When the reaction Ru(C6H6)(chd)* → Ru(chd)* + C6H6* on Ru(0001) (chd: 1,3-cyclohexadiene) is calculated with RPBE//rev-vdW-DF2 (remark: the path may rise further; only an estimate, as no saddle converged), the energy of the transition state relative to the gas-phase reactant is 1.47 eV.
When the reaction Mo((CH3)3CN)2(N(CH3)2)2* → Mo(CH3C(CH2)(CH3)N)((CH3)3CN)(N(CH3)2)2* + H* on Mo(110) precovered with 9.1 NH per nm² (1.75 nm² cell) is calculated with rev-vdW-DF2 (remark: this method missed its lab check on clean surfaces' barriers; the layer rearranges into a higher form than its reference, and a lower one may exist; getting through the layer probably has a higher barrier), the energy of the transition state relative to the gas-phase reactant is -0.58 eV.